Simulation summary

At the DFT (PBEsol) level, Pd_4 on F-terminated TiN(111), F filling every site of the next N layer (lowest-energy structure found, unreacted with the surface) (remark: the same calculation in r2SCAN+rVV10 missed its lab check; rests on an intact structure that is metastable against reacting with the surface; an idealized termination) shows an energy released per atom when isolated adatoms aggregate into the cluster (positive if exothermic) of 1.02 eV, a formation energy per atom relative to the bulk metal of 2.44 eV, an energy released per atom on forming the adsorbed cluster from free gas-phase atoms (positive if exothermic) of 2.01 eV and an E_frag (2 + 2 atoms, fragments adsorbed) of 4.75 eV.

At the r²SCAN+rVV10 level, an adsorbed Bi 2-mer on clean rutile-type TiO2(110) (lowest-energy structure found, unreacted with the surface) (remark: this method missed its lab check; depends on the slab's thickness) shows an energy released per atom when isolated adatoms aggregate into the cluster (positive if exothermic) of 0.73 eV, an adatom detachment energy (one atom, final state an isolated adatom) of 1.46 eV and an energy released per atom on forming the adsorbed cluster from free gas-phase atoms (positive if exothermic) of 1.67 eV.